Simulation summary

1. V_O–N complex near the a-HfO2/a-In2O3 interface, 1.3 Å into the amorphous In2O3 from interface 1: HISS (remark: one site in one model; a nearby site is lower; a lower state of another sort isn't counted; a lower structure may be missing; the passivant doesn't stay bonded at the defect; includes a wider rearrangement of the stack; an unsure charge correction; not checked against measurements) passivation reaction energy referenced to N2 molecules, with the Fermi level at mid-gap of amorphous In2O3 (negative = exothermic) -1.09 eV, passivation reaction energy with NH3 as source and 3/2 H2 as by-product, EF at mid-gap of amorphous In2O3 (negative if exothermic) 0.14 eV
2. near-interface V_O–N defect in the Al2O3/Al0.25Ga0.75N(0001) stack, 1.1 Å into the amorphous Al2O3 from interface 2, the N face, (000-1), of Al0.25Ga0.75N against Al2O3: HSE06 (remark: one site in one model; the defect moves or rebonds away from this site; not checked against measurements) E_pass (vs. N2 molecules, EF at Al0.25Ga0.75N midgap, exothermic if negative) -1.09 eV, passivation reaction energy (negative if exothermic) from NH3, releasing 3/2 H2, Fermi level at mid-gap of Al0.25Ga0.75N 0.02 eV
3. near-interface V_O–N defect in the Al2O3/GaN(0001) stack, 1.1 Å into the amorphous Al2O3 from interface 2, the N face, (000-1), of GaN against Al2O3: HSE06 (remark: one site in one model; the defect moves or rebonds away from this site; not checked against measurements) E_pass (vs. N2 molecules, EF at GaN midgap, exothermic if negative) -1.06 eV, passivation reaction energy (negative if exothermic) from NH3, releasing 3/2 H2, Fermi level at mid-gap of GaN 0.05 eV
4. O vacancy with added N near the interface of nitrided SiO2 on the polar faces of 4H-SiC, 0.9 Å into the amorphous SiO2 from interface 1, the Si face, (0001), of 4H-SiC against nitrided SiO2: HISS (remark: one site in one model; not checked against measurements) passivation energy (negative if exothermic) relative to molecular N2, for EF at the 4H-SiC mid-gap -0.50 eV, ΔE_pass for NH3 → 3/2 H2 passivation (exothermic < 0), EF at midgap of 4H-SiC 0.73 eV
5. oxygen-vacancy–nitrogen complex near the interface of amorphous-Al2O3-capped monolayer WSe2, 1.7 Å into the amorphous Al2O3 from interface 1: HISS (remark: one site in one model; not checked against measurements) passivation reaction energy (exothermic negative), exchanging atoms with N2 gas molecules, Fermi level at mid-gap of monolayer WSe2 -0.82 eV, passivation reaction energy (negative if exothermic) from NH3, releasing 3/2 H2 (Fermi level at mid-gap of monolayer WSe2) 0.41 eV
6. an O vacancy with added N near the interface of SiO2 on Si(001) (model 3), 1.8 Å into the amorphous SiO2 from interface 1: HSE06 (remark: one site in one model; includes a wider rearrangement of the stack; the defect moves or rebonds away from this site; its depth differs with its charge; not checked against measurements) ΔE_pass (molecular N2 reference, EF at Si midgap, negative if exothermic) -1.63 eV, passivation energy with NH3, releasing 3/2 H2 (negative if exothermic, Fermi level at Si midgap) -0.52 eV
7. sulfur-vacancy–nitrogen complex near the interface of amorphous-HfO2-capped monolayer MoS2, 1.5 Å into the monolayer MoS2 from interface 1: r2SCAN+rVV10 (remark: one site in one model; not checked against measurements) passivation reaction energy (exothermic negative), exchanging atoms with N2 gas molecules, Fermi level at mid-gap of monolayer MoS2 -1.30 eV, passivation reaction energy (negative if exothermic) from NH3, releasing 3/2 H2 (Fermi level at mid-gap of monolayer MoS2) -0.30 eV
8. V_O–N complex near the a-La2O3/a-SiO2 interface, 0.5 Å into the amorphous La2O3 from interface 1: r2SCAN (remark: one site in one model; not checked against measurements) passivation reaction energy referenced to N2 molecules, with the Fermi level at mid-gap of amorphous La2O3 (negative = exothermic) -1.12 eV, passivation reaction energy with NH3 as source and 3/2 H2 as by-product, EF at mid-gap of amorphous La2O3 (negative if exothermic) -0.13 eV